| compound | symmetry | case | theory | remark | result |
|---|---|---|---|---|---|
| Pt3Cu2 | R-3m | under an applied pressure of 16 GPa | HSE06 | doubtful: the average over energy may be far from the value at the Fermi level itself, and can even change the other way | density of states N(E) averaged over approximately EF ± 0.2 eV 0.464 states/eV per atom |
| Ta3RhPt2 | P4/mmm | - | WC | - | density of states N(E) averaged over approximately EF ± 0.2 eV 0.645 states/eV per atom |
| Sn3Ge4C | P3m1 | at 6 GPa | AM05 | - | density of states N(E) averaged over approximately EF ± 0.2 eV 0.134 states/eV per atom |
| CoPt8 | I4/mmm | - | PBEsol+SOC | - | density of states N(E) averaged over approximately EF ± 0.2 eV 1.394 states/eV per atom; maximum atom-resolved spin moment 1.998 μB; largest orbital moment magnitude on any atom 0.043 μB |